initially bare β-Si3N4(10-10), then modified (added HF: 6.8 per nm²), recoil ejection of SiF2 from the surface, kick along the outward normal to the group SiF2 as a whole, which has 2 Si-N bonds to the surface and whose Si lies 2.26 Å below the highest atom, 1.32 nm² cell at 0 K by r2SCAN meta-GGA => mean Si–N anchoring bond length, pre-kick 1.73 angstrom, pre-kick mean Si-F bond length in the group 1.60 angstrom, net charge of the group from Bader analysis before the impulse 1.47 e, QTAIM charge of the kicked Si atom prior to the kick 3.16 e, average net atomic charge (Bader) per N atom bonded to it before the recoil is applied -2.29 e